DFT results

1. methyl-terminated amorphous SiO2 with residual OH (2.8 Si-CH3 and 1.4 OH per nm²), a model of SiOCH, bis(ethylcyclopentadienyl)ruthenium adsorbed on a full inhibitor layer of (diethylamino)trimethylsilane (bound by SiMe3(NEt2) + H* → SiC3H9* + C4H11N; 0.7 per nm²), 1.45 nm² supercell: r²SCAN+rVV10 (remark: not checked against measurements; one patch of a glass that a learned potential made; the slab may have a lower form) energy of molecular adsorption, with negative values meaning bound -0.76 eV
2. NH2/NH-terminated amorphous Si3N4 (4.3 NH2/nm², 4.3 NH/nm²), (dimethylamino)trimethylsilane adsorbed, 1.16 nm² supercell: optB88-vdW//r²SCAN+rVV10 (remark: not checked against measurements; one patch of a glass that a learned potential made; the slab has a lower form) energy of molecular adsorption, with negative values meaning bound -0.85 eV